First-principles data

* GaIn₆Sb₂As₅ in R3m, #160: PBEsol cell volume per atom 29 A^3/atom
* Ti₂Mo₂C₃ in C2/m, #12, biaxially strained by +2.25% in the (001) plane: HSE06 lowest ω_opt(Γ) (< 0 if imaginary) 181.8 cm-1
* BaSbAsBi in Cm: PBEsol highest Γ-point phonon frequency of the simulation cell 187.1 cm-1, mixing enthalpy with respect to C2/m BaAs₂Bi and C2/m BaSb₂Bi 7.527 meV/atom
* K2SeO3 in P-3m1: LDA electron effective mass 1.33 m0
* Ca₃SnPb₂Se₆ in C2/m, #12: PBEsol0 (remark: doubtful: it includes the strain energy of another functional's geometry) mixing enthalpy with respect to P4/mmm CaPbSe₂ and P4/mmm CaSnSe₂ 0.684 meV/atom
* ZrPt₂ in Immm, #71: HSE06 formation enthalpy -1.2 eV/atom
* PbGe₉Si₂ in P3m1, #156: r²SCAN near-Fermi-level density of states (DOS, window half-width ≈ 0.4 eV) 0.119 states/eV per atom
* MgHgZn2Se4 in I-42m: PBEsol harmonic average of the effective mass of holes over crystal directions 0.223 m0, isotropic shear modulus μ (Hill approximation) 20.12 GPa, isotropic Young's modulus in the Voigt–Reuss–Hill (VRH) scheme 53.93 GPa, C11 70.48 GPa, C12 47.47 GPa